DFT results

Compound & Method & Remark & n-type Schottky barrier height [eV] & p-type Schottky barrier height [eV] \\
\hline
Zr(10-11) [P6$_{3}$/mmc] deposited on MnPS$_{3}$(001) [C2/m] & r2SCAN+rVV10 with HSE06 band edges & this method failed a lab check: a barrier's change between two metals on one substrate & 0.912 & 2.07 \\
TiN(100) [Fm-3m] deposited on PrOCl(001) [P4/nmm] & r2SCAN+rVV10 with HSE06 band edges & this method failed a lab check: a barrier's change between two metals on one substrate; 4f levels left out & 0.800 & 5.09 \\